First-principles data

| Crystal | Case | Functional | Remark | Mean effective coordination number of La | Mean bond length of La [Å] | Mean Bader charge of La [e] | Shortest distance from La to La [Å] | Shortest distance from La to O vacancy [Å] | Mean change in the bond vectors far from the dopants [Å] |
|---|---|---|---|---|---|---|---|---|---|
| polar o-phase (Pca21) HfO2 (001) film with 6 layers of metal ions and vacuum on both sides | c-axis polarization, 1×2 cell (52 Å²) containing 1 O vacancy and 2 La in place of Hf, the dopants in the outermost cation plane on the P− side, with 2 OH⁻ adsorbed on P+ and 2 H⁺ on P− | r²SCAN+rVV10 | not checked against measurements; includes a lasting rearrangement of the host | 5.25 | 2.391 | 2.18 | 5.05 | 1.84 | 0.02 |